At the r2SCAN meta-GGA level, Li on the Zn site (Li<sub>Zn</sub>) (site 1 of 3) in ZnMgSSe (No. 8) (1 out of 9) shows a lattice constant a of 14.90 Å, a lattice constant b of 3.983 Å, a lattice constant c of 9.557 Å, a mean distance from the doped site to its 4 nearest neighbours of 2.479 Å and a change in volume per atom of 0.014 %.
At the DFT (PBEsol) level, a (100)-oriented Mn<sub>2</sub>LaSiN surface (No. 63) (7.6 Å thick) (remark: not the ground state) shows a net moment of 0.69 μB/atom.
According to SevenNet-l3i5 (machine-learned potential), the (010) surface of CaNiAl (Pbcm) (15.0 Å film) has a surface energy of 1.18 J/m2.
According to DFT (PBEsol), a neutral vacancy on the Ni sublattice (V<sub>Ni</sub>) (next to 12 Ni) in Ni<sub>7</sub>Pd (No. 225) (in the nickel-rich limit, using a cell of 32 atoms) has a defect formation energy of 1.76 eV.